When a neutral $\mathrm{B_{i}}$ center in MoWN$_2$ [P3m1] (36-atom supercell, elemental reference states) is calculated with DFT (PBE) (remark: doubtful), the E$_{form}$ is 0.1 eV.